Computed values

Ca1 Ga2 Rh3 (P6/mmm, No. 191) | DFT (LDA) | electronic density of states near the Fermi level (within about 0.2 eV): 0.511 states/eV per atom
Co4 Fe1 Pt1 (F-43m, No. 216) | TM | electronic density of states near the Fermi level (within about 0.2 eV): 1.047 states/eV per atom | spin polarization ratio near the Fermi energy: -75.35 % | largest local magnetic moment (spin contribution): 2.878 μ_B